the yttrium bismuth oxide Y2Bi2O7 (C222_1) was studied in r2SCAN meta-GGA, where its formation enthalpy equals -2.39 eV/atom.
the Mg-Ru compound MgRu (P4/nmm) was studied in r2SCAN meta-GGA, where its formation enthalpy equals -0.01 eV/atom.